V at the Σ19 (116)[1$\bar{1}$0] symmetric tilt grain boundary in bcc Mo, one impurity atom per 0.61 nm² by RPBE (remark: only its sign in r2SCAN was checked against measurements) → solute-induced change in the work of separation per solute atom in the Rice-Wang model, solute staying where cleavage leaves it (negative = embrittling) 0.48 eV